First-principles data

Q: What does HSE06 give for GaSeCl [Pnnm, No. 58]?
A: The calculated smallest direct band-gap energy Eg,dir is 3.72 eV and the calculated Eg (with SOC) is 3.63 eV.

Q: What does r²SCAN+rVV10 give for ordered Rb₁.₅Na₀.₅S [Ibam, No. 72]?
A: The calculated smallest direct band-gap energy Eg,dir is 2.52 eV.

Task: estimate the HSE06 result for Li₄TcO₄ [P1̄, No. 2].
Answer: calculated smallest direct band-gap energy Eg,dir 3.22 eV

Q: What does HSE06 give for Rb₃LiPu₂O₉ [P3̄m1, No. 164]?
A: The calculated smallest direct band-gap energy Eg,dir is 2.70 eV.

Q: What does HSE06 give for Ba₄LuSbO₈ [Cmmm, No. 65]?
A: The calculated smallest direct band-gap energy Eg,dir is 4.85 eV, the calculated Eg (with SOC) is 4.60 eV and the calculated lowest direct bandgap including spin-orbit interaction is 4.82 eV.

Q: What does HSE06 give for K3CuTe2 [R-3c]?
A: The calculated smallest direct band-gap energy Eg,dir is 3.16 eV, the calculated Eg (with SOC) is 2.78 eV and the calculated lowest direct bandgap including spin-orbit interaction is 2.97 eV.

Q: What does HSE06 give for TiSn₂Se₆ [C2/m, No. 12]?
A: The calculated smallest direct band-gap energy Eg,dir is 1.10 eV, the calculated Eg (with SOC) is 0.53 eV and the calculated lowest direct bandgap including spin-orbit interaction is 0.97 eV.

Task: estimate the HSE06 result for CsK₂PdF₅ [P4/mbm, No. 127].
Answer: calculated smallest direct band-gap energy Eg,dir 4.66 eV, calculated Eg (with SOC) 4.57 eV and calculated lowest direct bandgap including spin-orbit interaction 4.57 eV